First-principles data

When one adsorbed Ag atom on an Ir(110) substrate is calculated with transition-state theory on r2SCAN+rVV10 with PBEsol's prefactor (remark: this method missed its lab check on barriers; the program warned about an electronic state; the slab's magnetism may be an artefact; the prefactor is assumed, and may be tenfold off), the atomic exchange rate per path, adatom with surface atom, at 25 °C is 3.6e-11 s⁻¹, the atomic exchange rate per path, adatom with surface atom, at 100 °C is 1.4e-06 s⁻¹, the atomic exchange rate per path, adatom with surface atom, at 250 °C is 0.22 s⁻¹ and the atomic exchange rate per path, adatom with surface atom, at 400 °C is 170 s⁻¹.
When a single Re adatom on Al(111) is calculated with transition-state theory on r2SCAN+rVV10 (remark: this method missed its lab check on barriers; the adatom is metastable, as it's lower once it enters or rearranges the surface; functionals disagree on its spin; the prefactor is assumed, and may be tenfold off), the atomic exchange rate per path, adatom with surface atom, at 25 °C is 1.3e+11 s⁻¹ and the atomic exchange rate per path, adatom with surface atom, at 100 °C is 3.5e+11 s⁻¹.